YRh3Ga2 in P6/mmm, no. 191; r2SCAN meta-GGA (remark: metallic, and in good metals electrons carry most of the heat); ratio of bulk to shear moduli (K/G) 2.00; longitudinal speed of sound 5.54 km/s; transverse sound velocity 3.04 km/s; average elastic wave velocity v_m 3.38 km/s; T_Debye 393 K; minimum lattice thermal conductivity 0.98 W m-1 K-1
Sb3Te2Se2 in C2/m, no. 12; r2SCAN+rVV10 (remark: metallic, and in good metals electrons carry most of the heat); ratio of bulk to shear moduli (K/G) 3.13; longitudinal speed of sound 2.82 km/s; transverse sound velocity 1.33 km/s; average elastic wave velocity v_m 1.50 km/s; T_Debye 143 K; minimum lattice thermal conductivity 0.31 W m-1 K-1
ZrNiAs2 in P4/nmm; r2SCAN meta-GGA (remark: metallic, and in good metals electrons carry most of the heat); ratio of bulk to shear moduli (K/G) 2.14; longitudinal speed of sound 5.42 km/s; transverse sound velocity 2.90 km/s; average elastic wave velocity v_m 3.24 km/s; T_Debye 381 K; minimum lattice thermal conductivity 0.97 W m-1 K-1
GdCrTeO6 in P-31c, no. 163; r2SCAN+U; ratio of bulk to shear moduli (K/G) 2.12; longitudinal speed of sound 6.37 km/s; transverse sound velocity 3.43 km/s; average elastic wave velocity v_m 3.83 km/s; T_Debye 490 K; minimum lattice thermal conductivity 1.4 W m-1 K-1
TbCr6Ge6 in Amm2, no. 38; r2SCAN meta-GGA (remark: metallic, and in good metals electrons carry most of the heat); ratio of bulk to shear moduli (K/G) 1.05; longitudinal speed of sound 5.07 km/s; transverse sound velocity 3.28 km/s; average elastic wave velocity v_m 3.60 km/s; T_Debye 427 K; minimum lattice thermal conductivity 1.0 W m-1 K-1
mikasaite (Fe2(SO4)3); r2SCAN+U; ratio of bulk to shear moduli (K/G) 1.45; longitudinal speed of sound 5.73 km/s; transverse sound velocity 3.44 km/s; average elastic wave velocity v_m 3.80 km/s; T_Debye 482 K; minimum lattice thermal conductivity 1.3 W m-1 K-1
FeNi2 in I4/mmm; r2SCAN meta-GGA (remark: metallic, and in good metals electrons carry most of the heat); ratio of bulk to shear moduli (K/G) 2.28; longitudinal speed of sound 6.08 km/s; transverse sound velocity 3.20 km/s; average elastic wave velocity v_m 3.58 km/s; T_Debye 480 K; minimum lattice thermal conductivity 1.4 W m-1 K-1
AgZn6In in Pmm2, no. 25; r2SCAN meta-GGA (remark: metallic, and in good metals electrons carry most of the heat); ratio of bulk to shear moduli (K/G) 5.53; longitudinal speed of sound 3.17 km/s; transverse sound velocity 1.21 km/s; average elastic wave velocity v_m 1.37 km/s; T_Debye 162 K; minimum lattice thermal conductivity 0.49 W m-1 K-1
NbNiPd2 in Pmmn, no. 59; r2SCAN meta-GGA (remark: metallic, and in good metals electrons carry most of the heat); ratio of bulk to shear moduli (K/G) 2.99; longitudinal speed of sound 5.42 km/s; transverse sound velocity 2.61 km/s; average elastic wave velocity v_m 2.93 km/s; T_Debye 360 K; minimum lattice thermal conductivity 1.0 W m-1 K-1
Y2PtAu in P2_1/m, no. 11; r2SCAN meta-GGA (remark: metallic, and in good metals electrons carry most of the heat); ratio of bulk to shear moduli (K/G) 3.39; longitudinal speed of sound 3.68 km/s; transverse sound velocity 1.69 km/s; average elastic wave velocity v_m 1.91 km/s; T_Debye 200 K; minimum lattice thermal conductivity 0.49 W m-1 K-1
C10H10N8Ni in P-1; r2SCAN+rVV10; ratio of bulk to shear moduli (K/G) 2.64; longitudinal speed of sound 3.37 km/s; transverse sound velocity 1.69 km/s; average elastic wave velocity v_m 1.90 km/s; T_Debye 260 K; minimum lattice thermal conductivity 0.80 W m-1 K-1
KLiCrO4 in Pna2_1, no. 33; r2SCAN meta-GGA; ratio of bulk to shear moduli (K/G) 1.84; longitudinal speed of sound 4.52 km/s; transverse sound velocity 2.54 km/s; average elastic wave velocity v_m 2.82 km/s; T_Debye 343 K; minimum lattice thermal conductivity 0.89 W m-1 K-1
ordered LaMg0.2Zn0.8 in P4/mmm, no. 123; r2SCAN meta-GGA (remark: metallic, and in good metals electrons carry most of the heat); ratio of bulk to shear moduli (K/G) 1.85; longitudinal speed of sound 3.61 km/s; transverse sound velocity 2.02 km/s; average elastic wave velocity v_m 2.25 km/s; T_Debye 222 K; minimum lattice thermal conductivity 0.47 W m-1 K-1
V5W5Si6 in Amm2, no. 38; r2SCAN meta-GGA (remark: metallic, and in good metals electrons carry most of the heat); ratio of bulk to shear moduli (K/G) 1.71; longitudinal speed of sound 6.53 km/s; transverse sound velocity 3.74 km/s; average elastic wave velocity v_m 4.16 km/s; T_Debye 521 K; minimum lattice thermal conductivity 1.4 W m-1 K-1
La4CuMn3O12 in P-1, no. 2; r2SCAN+U (remark: metallic, and in good metals electrons carry most of the heat); ratio of bulk to shear moduli (K/G) 2.58; longitudinal speed of sound 6.06 km/s; transverse sound velocity 3.06 km/s; average elastic wave velocity v_m 3.43 km/s; T_Debye 448 K; minimum lattice thermal conductivity 1.3 W m-1 K-1
Fe7Sn8 in P2/m; r2SCAN meta-GGA (remark: metallic, and in good metals electrons carry most of the heat); ratio of bulk to shear moduli (K/G) 1.66; longitudinal speed of sound 4.34 km/s; transverse sound velocity 2.51 km/s; average elastic wave velocity v_m 2.79 km/s; T_Debye 314 K; minimum lattice thermal conductivity 0.75 W m-1 K-1